Crystal  Method  Electronic dielectric constant  Static dielectric constant
amorphous Sb0.25Se0.75  r2SCAN+rVV10  8.82  15.8
amorphous Sb26Se74  r2SCAN+rVV10  9.29  17.1